Calculated properties

## a free-standing (-101) film of 8 cation layers cut from monoclinic (P21/c) Hf0.5Zr0.5O2, Hf and Zr in alternate planes, 2×1 cell, bare
one-shot HSE06 on r2SCAN+rVV10 orbitals and geometries results
remark: not checked against measurements; the k-mesh can miss a band edge
average ionization potential of the two surfaces: 7.49 eV
electron affinity referenced to the mean vacuum level of the two surfaces: 1.68 eV
theoretical energy band gap (counting any surface states): 5.81 eV

## α-cristobalite SiO2(101) with 4.9 single silanols per nm², C atom (in C4H11NSi; bonded to 3 H and N) of the adsorbed product of the step O-SiMe2(NMe2)* + H → O-SiMe2(NMeCH2)* + H2 (earlier: SiMe2(NMe2)2 binds at O-H and loses NMe2 as HNMe2), coverage 0.61 per nm²
r2SCAN+rVV10 results
remark: the product may have lower forms
bond distance R(C–H): 1.09 Å
bond distance R(C–N): 1.47 Å
z coordinate relative to the highest non-hydrogen atom of the slab without adsorbate: 1.7 Å

## bare a-InGaZnO4, surface Zn atom (bonded to 3 O, and to F of the adsorbate; 1.6 Å below the adsorbate-free surface's top heavy atom) beside intact adsorbed BF3, at a coverage of 0.86/nm²
r2SCAN ΔSCF on r2SCAN+rVV10 geometries results
remark: its lab check passed, but had no case like this; one small patch, and a learned potential made the glass; its calibration, in a metal, may not carry over
Zn 2p3/2 BE (vs. E_vac of the adsorbate-free surface, one-point calibration to experiment): 1027.67 eV

## amorphous-phase Ga2O3, Ga atom (neighbours O at 1.86, 1.90 and 1.92 Å; H at 1.58 Å; nearest metal Ga at 3.02 Å; 1.58 Å from the defect) at an O vacancy holding one H (charge 0; as H on metal; the missing O was bonded to 3 Ga; nearest metals Ga at 1.9 Å, Ga at 2.0 Å, Ga at 2.4 Å, Ga at 3.4 Å and Ga at 3.6 Å)
LAK on r2SCAN geometries results
remark: not checked against measurements; a learned potential made the glass; it may ionize in a larger cell; the isotropic part lacks core polarization; this form is never the stable one in HSE06
Fermi contact term of the ⁶⁹Ga nucleus: 1269 MHz
principal value of A(⁶⁹Ga) with the smallest magnitude: 1247 MHz
intermediate-magnitude principal component of the gallium-69 hyperfine interaction: 1248 MHz
largest-magnitude principal value of the ⁶⁹Ga hyperfine tensor: 1312 MHz

## gaseous GeF(dmamp), name: (1-dimethylamino-2-methyl-2-propoxo)fluorogermanium
r2SCAN-D4//ωB97X-D3(BJ) results
remark: not checked against measurements; the ion is at best metastable
anion vertical detachment energy (after anion rearrangement): 0.96 eV

## reaction Mo(N(CH3)2)4* + O* → Mo(CH3NCH2)(N(CH3)2)3* + OH* on Mo(111)
rev-vdW-DF2 results
d(C–H) at the transition state for the bond being cleaved: 1.41 Å
TS H···O distance (bond formation): 1.25 Å
rigid-slab imaginary frequency at the first-order saddle point, given as a positive number: 1330 1/cm
q_ads(TS), net Bader charge: -1.92 e
ZPVE correction to the forward barrier height: -0.20 eV

## amorphous-phase In2O3, O atom (bonded to 4 In; to 3 In without the defect; 3.24 Å from the defect) at interstitial H (charge -1; as H on metal; nearest metals In at 1.9 Å, In at 1.9 Å, In at 2.7 Å, In at 2.7 Å and In at 3.4 Å)
r2SCAN results
remark: such values missed their lab check; a learned potential made the glass; usually not the lowest form at this charge; includes a lasting rearrangement of the glass
C_Q(¹⁷O): -2.19 MHz
asymmetry parameter η of the electric field gradient tensor: 0.83

## amorphous In-Zn oxide (In:Zn = 5:1), O atom (bonded to 4 In at 2.12 to 2.22 Å), defect-free, quenched sample 1
HSE06 on r2SCAN geometries results
remark: such values missed their lab check; a learned potential made the glass
C_Q(¹⁷O): 0.77 MHz

## bare, unpassivated (0001) surface of the α polymorph of Al2O3, C atom (in C9H24HfN3; bonded to 2 H, N and C; C-N 1.46 Å, C-C 1.52 Å) of the adsorbed product of the step Hf(NEtMe)4 → Hf(NEtMe)3* + NEtMe*, at a coverage of 0.73/nm²
r2SCAN+rVV10 results
remark: the product may have lower forms
minimum bond distance r_min(C–H): 1.09 Å
length of the longest carbon–hydrogen bond: 1.10 Å
z coordinate relative to the highest non-hydrogen atom of the slab without adsorbate: 2.8 Å

## AlMo3 in Pm-3n, randomly located molybdenum vacancy defects (V_Mo), 8% of Mo sites, equivalent to 6.2 per 100 total lattice sites
PBEsol results
density of states at the Fermi level: 0.54 states/(eV atom)

## substrate-free ZrO2 film with a thickness of 8 cation layers, cut parallel to the (011) plane of the polar Pca21 crystal, polar axis ∥ c, double-sided HCl adsorption at 1 per 38 Å² per face
r2SCAN+rVV10 results
remark: not checked against measurements; it may have no barrier to the lower form; sensitive to the arrangement of H; only metastable; the k-mesh can miss a band edge
EA (bulk band edge, positive polar face): 2.97 eV
electron affinity (EA) based on the bulk conduction band edge, on the face with negative polarisation charge: 4.80 eV

## Σ5 (430)/(100)[001] asymmetric tilt grain boundary in fluorite CoSi2
r2SCAN + Landauer transport results
remark: this method missed its lab check on pure metals' clean boundaries
specific resistance: 2.50 fΩ m²
1 − T̄ for electrons incident from the (430) grain (T̄ = mean transmission probability): 66.7 %
1 − T̄ for electrons incident from the (100) grain (T̄ = mean transmission probability): 66.3 %
Landauer conductance per unit area: 0.2663 ×10¹⁵ S/m²

## reaction CH2C(O)CHC(CH2)O* + O* → CH2C(O)CHC(CH)O* + OH* on the Rh(211) surface
rev-vdW-DF2 results
remark: this method missed its lab check
ETS − EIS, with the reactants adsorbed separately as the initial state: 1.42 eV

## elementary step *Al(acac)I → *Al(acac) + *I on the Al/Rh termination of RhAl(110), acac: acetylacetonate
harmonic transition-state theory on r2SCAN+rVV10//rev-vdW-DF2 results
remark: the same calculation in rev-vdW-DF2 missed its lab check on barriers; a pose with a barely broken bond is lower; an earlier saddle may be higher
log10 of the forward rate constant in s⁻¹ at 200 °C: 13.0
log10 of the forward rate constant in s⁻¹ at 300 °C: 13.1
log10 of the forward rate constant in s⁻¹ at 400 °C: 13.0

## oxygen-vacancy–fluorine complex near the interface of an amorphous HfO2 film on amorphous InGaZn4O7, distance from interface 1 into the amorphous HfO2: 0.2 Å
HSE06 results
remark: one site in one model; the defect moves or rebonds away from this site; a lower structure may be missing; not checked against measurements
E_reaction (passivation, F2 reservoir) at EF = E_midgap of amorphous InGaZn4O7, negative for exothermic: -1.16 eV
energy of reaction for passivation from HF with 1/2 H2 given off, Fermi energy at midgap of amorphous InGaZn4O7 (negative = exothermic): 1.75 eV

## monoclinic ZrO2(001) film on an amorphous SiO2 substrate, O atom (bonded to 2 Si at 1.62 Å with an angle of 131°; 6.7 Å into the amorphous SiO2 from the interface) in a stack
HSE06 ΔSCF results
remark: atoms' shifts narrowly missed their lab check; one small model of the interface; includes this model's interface dipole
EB(O 1s) − mean EB(O 1s, monoclinic ZrO2 interior): 1.91 eV

## Ti(NH)Cl adsorbed on N/Ti-terminated TiN(100)
rev-vdW-DF2 results
intramolecular N–H bond length of the adsorbed species: 1.02 Å

## In-Ga-Zn oxide (amorphous, 1:3:2 metal atomic ratio), O atom (bonded to 1 In, 1 Ga and 1 Zn; 3.26 Å from the defect) at interstitial H (charge -1; as H on metal; nearest metals Zn at 1.7 Å, Zn at 2.1 Å, Ga at 2.5 Å, In at 3.2 Å and Zn at 3.4 Å)
r2SCAN results
remark: such values missed their lab check; a learned potential made the glass; usually not the lowest form at this charge
C_Q(¹⁷O): 5.74 MHz
asymmetry parameter η of the electric field gradient tensor: 0.16

## Y-doped tetragonal (P42/nmc) Hf0.5Zr0.5O2 with Y on 6.25% of cation sites and compensating vacancies on 1.56% of O sites, σ = 0, single SQS configuration, Hf15Zr15Y2O63
r2SCAN results
smallest of the three pseudocubic lattice parameters: 5.092 Å
intermediate pseudo-cubic cell parameter: 5.100 Å
largest pseudocubic lattice parameter: 5.192 Å

## the gas-phase ion-pair formation e⁻ + ScH2(NH2) → ScH(NH2)⁺ (rearranged) + H⁻ + e⁻
B2GP-PLYP-D3(BJ)//ωB97X-D3(BJ) results
remark: not checked against measurements; a ground state's spin is unsure
thermochemical threshold Eth(0 K): 8.92 eV

## gaseous RuI3, name: ruthenium triiodide
binary-encounter-Bethe (BEB) theory on Hartree-Fock orbitals with an ωB97M-V threshold results
remark: not checked against measurements; Hartree-Fock's electronic state may differ from DFT's
electron-impact ionisation rate coefficient for Maxwellian electrons at kT = 2 eV: 8.9e-16 m³/s
electron-impact ionisation rate coefficient for Maxwellian electrons at kT = 3 eV: 6.6e-15 m³/s
electron-impact ionisation rate coefficient for Maxwellian electrons at kT = 5 eV: 3.8e-14 m³/s
electron-impact ionisation rate coefficient for Maxwellian electrons at kT = 10 eV: 1.7e-13 m³/s

## gaseous Ni(EtCp)F⁻, anion of: (ethylcyclopentadienyl)fluoronickel
ωB97M-V//ωB97X-D3(BJ) results
spin multiplicity of the ground state: 2

## amorphous Si2N2O surface terminated with 1.7 NH2, 3.4 OH and 3.4 NH groups per nm², MoCl5 adsorbed on a full inhibitor layer of (dimethylamino)trimethylsilane (bound by SiMe3(NMe2) + H* → SiC3H9* + C2H7N; 2.5 per nm²), 1.18 nm² surface unit cell
rev-vdW-DF2//r2SCAN+rVV10 results
remark: not checked against measurements; one patch of a glass that a learned potential made; the slab has a lower form
ΔE_ads for the molecularly adsorbed state (negative = stable): -0.53 eV

## native copper oxide modeled as Cu2O(100) with 5.6 bridging OH nm⁻², tetrakis(dimethylamido)zirconium adsorbed, 1.43 nm² surface unit cell, gas-phase pressure of 10 Pa
transition-state theory on rev-vdW-DF2//r2SCAN+rVV10 results
remark: not checked against measurements; includes a rearrangement of the surface
log10(equilibrium coverage) of the molecularly adsorbed species at 250 °C, as a fraction of sites and with reactions neglected: -8.9